Crystal	Space group	System	Theory	Remark	Result
Hf0.5Zr0.5O2:Mg (Pca2₁, 3.12% cation-site substitution, 1.56% of O sites vacant for charge balance)	-	(001) film, equibiaxial strain +2%, one SQS realization, cell contents Zr16Hf15MgO63	r2SCAN+rVV10	-	mean Mg charge state from Bader partitioning, positive for electron loss 1.77 e; mean Hf charge state from Bader partitioning, positive for electron loss 2.73 e; mean Zr charge state from Bader partitioning, positive for electron loss 2.69 e; mean O charge state from Bader partitioning, positive for electron loss -1.36 e
amorphous indium-zinc oxide (1:3 In:Zn)	-	Zn atom (bonded to 4 O; 3.11 Å from the defect) at interstitial H (charge -1; as a hydroxyl; nearest metals Zn at 2.0 Å, Zn at 2.2 Å, Zn at 2.6 Å, In at 2.6 Å and Zn at 2.7 Å)	HSE06 on r2SCAN geometries	such values missed their lab check; a learned potential made the glass; it may ionize in a larger cell; metals trap two of the electrons, and in HSE06 such forms are almost never as stable as charge +1	nuclear quadrupole coupling constant C_Q of ⁶⁷Zn -12.1 MHz
gas-phase dissociative ionization e⁻ + Ru(allyl)I(CO) → Ru(allyl)(CO) + I⁺ + 2 e⁻	-	-	ωB97M-V//ωB97X-D3(BJ)	not checked against measurements; includes a large, rough spin-orbit shift	reaction threshold energy from thermochemistry at 0 K 13.03 eV
Cu2HfIn	Fm-3m	-	RPBE	not checked against measurements	Drude plasma frequency squared, (ħω_p,D)² 28.0 eV²
monoclinic hafnium oxide	P21/c	magnesium–hydrogen defect pair (Mg_Hf–H_i), charge 0, spin 1/2, about C1 symmetry, nucleus: O with 2 Hf at 2.06 to 2.10 Å and 1 O at 2.34 Å, with the most spin	HSE06	this charge is never the stable one	p-orbital spin population in the atom's PAW sphere 0.583 electrons
Cl⁻ coordination to aqueous [AsCl3(H2O)] forming [AsCl4]⁻ with loss of H2O	-	-	PBE0-D3(BJ)/SMD//B3LYP-D4 with 12 explicit outer waters	the same calculation in ωB97M-V/SMD missed its lab check; the method's mean absolute error on like measurements is 2.2 log units; a species often fell apart among outer waters	log K for binding at 25 °C -2.5
aqueous-phase [FeF2(OH)(H2O)3]	-	distorted octahedral, sextet	ωB97M-V/SMD//B3LYP-D4 with no outer waters	-	lowest Fe–F bond order (Wiberg) 0.39; max. WBI(Fe–F) 0.40; iron–hydroxo Wiberg bond order (WBO) 0.55; Fe–Ow Wiberg bond index (min) 0.14; largest Fe–O(water) Wiberg bond index 0.15
molybdenum	Im-3m	step running along the [1-11] direction on the (110) facet, unreconstructed, monatomic step, from vicinal (6 5 -1), terrace width 14.1 Å	PBEsol	such dipoles came out smaller than the few measured ones	step dipole per period along the edge (positive values lower the work function) 0.159 D
a-InGaZnO (In:Ga:Zn = 4:1:1)	-	Ga atom (bonded to 4 O; to 5 O without the defect; 2.18 Å from the defect) at an O vacancy holding one H (charge +1; as H on metal; the missing O was bonded to 3 In and 1 Ga; nearest metals In at 2.1 Å, Ga at 2.2 Å, In at 2.3 Å, In at 2.7 Å and Zn at 3.0 Å)	r2SCAN	such values missed their lab check; a learned potential made the glass	⁷¹Ga C_Q 33.4 MHz; η (EFG) 0.06
diamond cubic silicon	-	tantalum substitutional (TaSi), -1 charge state with 2 unpaired e⁻, excluding scattering by free carriers	r2SCAN + T-matrix and Boltzmann transport	this method missed its lab check on dopants that give free carriers; leaves out scattering by the defect's spin or reorientation; rough, as it's largely extrapolated to long waves	κL at room temperature with 1 × 10²¹ defects/cm³ 15.6 W m-1 K-1
N on O's site in amorphous In-Zn oxide (In:Zn = 5:1)	-	Fermi level at the conduction band minimum, against ½N2 and ½O2	HSE06	a learned potential made the glass; not checked against measurements, and a related check on crystals missed; a single hole may be bound too weakly	site-to-site standard deviation of the formation energy in charge state 0 0.24 eV
amorphous form of InGaZnO4	-	In atom (bonded to 6 O; 3.29 Å from the defect) at interstitial H (charge -1; as H on metal; nearest metals Ga at 1.7 Å, Zn at 1.7 Å, Ga at 3.0 Å, In at 3.3 Å and Ga at 3.4 Å)	HSE06 on r2SCAN geometries	such values missed their lab check, which had only other elements; a learned potential made the glass; the structure isn't a minimum in HSE06; usually not the lowest form at this charge	C_Q(¹¹⁵In) 129 MHz
H adatom on Cp-covered Rh(111) (1.9 Cp nm⁻²)	-	supercell area of 1.57 nm²	r2SCAN+rVV10//rev-vdW-DF2	the same calculation in rev-vdW-DF2 missed its lab check on clean surfaces; the slab's lower magnetic state isn't used	formation energy relative to H2(g) -0.61 eV
adsorbate-free Pt(111)	-	reaction Hf(NMe2)4 → Hf(NMe2)3* + NMe2* (dissociative adsorption), 1.07 nm² supercell	RPBE//r2SCAN+rVV10	r2SCAN+rVV10 missed its lab check on barriers; a higher saddle may lie on the way; crowded by its periodic images; its electronic state is in doubt; the saddle covers only a later part of the step	forward reaction barrier from the adsorbed state 1.11 eV; ETS − E(separated reactants) 0.91 eV; activation energy of the reverse reaction 0.08 eV
SiClN(CH3)2 adsorbed on Si-terminated TiSi2(111) (Strukturbericht C54)	-	-	r2SCAN+rVV10//rev-vdW-DF2	the same calculation in rev-vdW-DF2 missed its lab check	formation energy relative to CH4(g), NH3(g), SiH4(g), HCl(g) and H2(g) 0.06 eV
amorphous Ga2O3	-	O atom (neighbours Ga at 1.83 Å (which has 4 O), Ga at 1.84 Å (4 O), Ga at 1.89 Å (3 O); 2.89 Å from the defect) at an O vacancy (charge +1; the missing O was bonded to 3 Ga; nearest metals Ga at 1.8 Å, Ga at 1.8 Å, Ga at 2.8 Å, Ga at 3.1 Å and Ga at 3.6 Å)	r2SCAN	not checked against measurements; a learned potential made the glass; this form is never the stable one in HSE06	¹⁷O isotropic hyperfine coupling constant -82.0 MHz; ¹⁷O hyperfine coupling Axx (smallest-magnitude principal value) -73.0 MHz; principal value of A(¹⁷O) with the second-largest magnitude -73.0 MHz; largest-magnitude ¹⁷O A-tensor principal component -101 MHz